DFT results

HSE06 ΔSCF on r2SCAN+rVV10 geometries gives a Sn atom (in C4H12N2Sn; bonded to 2 N, and to N of the surface) of reacted Sn(NMe2)4 (split into C4H12N2Sn (on Al and N), C2H6N (on Al and N) and C2H6N (on Al)) on pristine AlN (10-10) facet (θ = 0.59 nm⁻²) (remark: not checked against measurements; other products may be lower) a Sn 3d5/2 BE shift referenced to Sn bonded to 4 N in the free tetrakis(dimethylamino)tin molecule of -1.35 eV.

RPBE ΔSCF on r2SCAN+rVV10 geometries predicts that a Sn atom (in Cl2Sn; bonded to 2 Cl, and to 2 Si and 2 Ti of the surface) of reacted SnCl4 (split into Cl2Sn (on Si and Ti) and 2 × Cl (on Ti)) on bare C54-TiSi2(001) (coverage 0.64 per nm²) (remark: not checked against measurements; the thin slab distorts; the surface is metastable, as it has a lower form; other products may be lower) has a work-function-corrected Sn 3d5/2 binding energy shift vs. Sn with 4 bonded Cl neighbours in SnCl4 vapour (Φ of the adsorbate-free surface added) of -5.77 eV.

PBEsol ΔSCF on r2SCAN+rVV10 geometries predicts that a Sn atom (in C3H9Sn; bonded to 3 C, and to O of the surface) of the adsorbed product of the step O-H* + SnMe4 → O-SnMe3* + CH4 on hydroxylated wurtzite ZnO(0001), with 5.6 bridging OH per nm² (coverage 0.92 per nm²) (remark: not checked against measurements; the slab has an unscreened polarization field; the product may have lower forms) has a core-level Sn 3d5/2 binding-energy shift (relative to Sn bonded to 4 C in gaseous SnMe4) of -1.46 eV.